First-principles data

According to r2SCAN meta-GGA, Hf₂ZrGeSe₈ in Cmmm has a volumetric mass density of 6.199 g/cm^3, a mean distance to the closest neighbouring atom of 2.611 Å, a unit-cell parameter a of 8.838 Å, a unit cell dimension b of 8.992 Å, a c-axis length of 7.770 Å and an average Se-site bond length (3 nearest neighbors) of 2.647 Å.
At the r2SCAN meta-GGA level, RuRh2Al3 in P4/mmm (on the lattice of RuRh2Ga3) shows a mean distance to the closest neighbouring atom of 2.579 Å and an average distance from the Al site to the atoms in its nearest-neighbour shell of 2.730 Å.
At the rev-vdW-DF2 level, SeS in C2 shows an average electron effective mass of 0.58 m_0.
According to AK13, Mg₄CdHgSn₂Se₈ in Pm (remark: doubtful) has a harmonic average of the effective mass of holes over crystal directions of 1.285 m_0.